Crystal & Space group & Theory & Result \\
\hline
orthorhombic Ba4In6O13 & Iba2, no. 45 & DFT-HSE06 & calculated Eg^dir 1.63 eV; calculated SOC-corrected band gap 1.63 eV \\
triclinic P2S7 & P-1, no. 2 & DFT-HSE06 & calculated Eg^dir 2.83 eV \\